First-principles data

Crystal, Symmetry, System, Functional, Remark, Result, measured
chalcopyrite Ga0.5Al0.5As, -, -, r2SCAN+rVV10, -, mean atomic volume 23 Å^3/atom, -
BaSO4(001), I41/amd, -, r2SCAN meta-GGA, -, surface energy 0.4 J/m2, -
CuMn2P3O12, P-1, element: Mn, PBEsol+U+V, -, average linear-response Hubbard U 7.85 eV; average metal–ligand intersite Hubbard V from linear response 1.48 eV; PBEsol+U+V d-orbital weight at the VBM 4 %, -
Heusler TiCo2Ge, -, -, r2SCAN meta-GGA, not an altermagnet, current spin polarization along the optimal direction 0.00 %; maximum altermagnetic spin splitting 0.00 eV; average altermagnetic spin splitting 0.000 eV, -
InHg2AgSe4, Cm, -, r2SCAN+rVV10, -, magnetic moment 0.0 μB/atom, -
ZrSc2(401), C2/m, -, r2SCAN meta-GGA, -, surface energy 1.4 J/m2, -
Fe6Ga5, C2/m, -, r2SCAN meta-GGA, -, enthalpy of formation -0.1 eV per atom, -
MoVTa, Imma, -, r2SCAN meta-GGA, -, magnetic moment 0.0 μB/atom, -
NOBrF4, I4cm, -, r2SCAN+rVV10, -, enthalpy of formation -0.8 eV per atom, -
Ag2SiS3, P21/c, -, r2SCAN meta-GGA, -, shear modulus μ 14 GPa; Young's modulus 37 GPa, -
Al3TaZr4(101), I4/mcm, -, r2SCAN meta-GGA, -, workfunction 3.7 eV, -
Ti5TaC6, C2/m, -, r2SCAN meta-GGA, -, density 6.61 g/cm3; energy above the lowest-energy combination of other phases -3 meV per atom; cohesive energy of the solid 7.40 eV per atom; D(E_F) 0.18 per eV per atom, -
CdCN2, R-3m, -, AFQMC on cohesion (with the RPA's size correction), -, cohesive energy from auxiliary-field quantum Monte Carlo 4.52 eV per atom; relative correlation contribution to the cohesive energy 43.8 %, -
SnLa2Te, C2/c, -, r2SCAN meta-GGA, -, incompressibility 50 GPa, -
Ir3FeY2, P63/mmc, -, r2SCAN meta-GGA, -, enthalpy of formation -0.7 eV per atom, -
YZrFe4, F-43m, -, r2SCAN meta-GGA, -, density 7.09 g/cm3; energy above the lowest-energy combination of other phases 34 meV per atom; cohesive energy of the solid 4.82 eV per atom; D(E_F) 0.31 per eV per atom, -
gamma-MoC, P-6m2, -, "r2SCAN, Reuss's bound at 300 K", -, r2SCAN-calculated K_Reuss at 300 K 351.1 GPa, -
ThB2C2, P4/mbm, -, r2SCAN meta-GGA, -, enthalpy of formation -0.5 eV per atom, -
SbSe2, C2/m, -, vdW-DF-cx, -, density 5.91 g/cm3; energy above the lowest-energy combination of other phases -1 meV per atom, -
Cs2S3(001), Cmc21, -, r2SCAN meta-GGA, perhaps lowered by a distortion, surface energy 0.2 J/m2, -
Y2Si3O3N4 melilite, -, -, r2SCAN meta-GGA, -, incompressibility 171 GPa, -
Sc2GeSe, R-3m, -, HSE06 hybrid DFT, -, calculated band-gap energy 0.0 eV, -
K4P2O6·4H2O(110), Cc, -, r2SCAN+rVV10, may be polar, surface energy 0.5 J/m2, -
ReSrO4, Pbcn, -, r2SCAN meta-GGA, the magnetic order is undecided, magnetic moment 0.2 μB/atom, -
CuAsTe(011), Pnma, -, r2SCAN+rVV10, -, surface energy 0.5 J/m2, -
Nb6LiCl19, Pmma, -, r2SCAN+rVV10, -, incompressibility 24 GPa, -
AlNi3Sc3(113), Cmcm, no spin, r2SCAN meta-GGA, -, workfunction 4.0 eV, -
PdCo7, P-6m2, -, r2SCAN meta-GGA, -, maximum on-site magnetic moment 1.99 Bohr magnetons; saturation magnetisation μ_0M_s 1.69 T; magnitude of the spin polarization at the Fermi level 69 %; energy by which FM order is favored over the best competing order 147 meV per magnetic atom, -
NiTh2Si2, C2/m, -, r2SCAN meta-GGA, -, enthalpy of formation -0.7 eV per atom, -
Mo3Zn2O8, P63mc, -, HSE06 hybrid DFT, -, E (HSE06) 205 GPa; shear modulus μ 78 GPa; B 191 GPa; longitudinal sound velocity 6.8 km/s, -
wurtzite CdS, P63mc, -, r2SCAN+rVV10, -, density 4.79 g/cm3; energy above the lowest-energy combination of other phases -395 meV per atom; cohesive energy of the solid 2.99 eV per atom, "density = 4819 kg/m³ (hexagonal, single crystal, 298 K), cohesive energy = 128 kcal/mol"
Al4Fe3Mn, P4/mmm, -, r2SCAN meta-GGA, -, shear modulus μ 72 GPa; Young's modulus 182 GPa, -